| Formula | Case | Method | Remark | Result |
|---|---|---|---|---|
| amorphous InGaO_x (In/Ga = 2/1) | O atom (bonded to 3 In and 1 Ga; 2.53 Å from the defect) at an O vacancy holding one H (charge -1; as H on metal; the missing O was bonded to 2 In and 1 Ga; nearest metals Ga at 1.9 Å, In at 2.1 Å, In at 2.3 Å, In at 3.2 Å and Ga at 3.3 Å) | r²SCAN | such values missed their lab check; a learned potential made the glass; metals trap two of the electrons, and in HSE06 such forms are almost never as stable as charge +1 | ¹⁷O quadrupole coupling constant (C_Q) 2.39 MHz; quadrupolar asymmetry parameter η$_Q$ 0.88 |
| amorphous GaZnO_x (Ga/Zn = 5/1) | O atom (bonded to 2 Ga and 2 Zn; 3.02 Å from the defect) at an O vacancy (charge 0; the missing O was bonded to 2 Ga and 1 Zn; nearest metals Ga at 1.3 Å, Zn at 1.8 Å, Ga at 2.4 Å, Ga at 2.9 Å and Zn at 3.5 Å) | HSE06 on r2SCAN geometries | such values missed their lab check; a learned potential made the glass | ¹⁷O quadrupole coupling constant (C_Q) 2.65 MHz |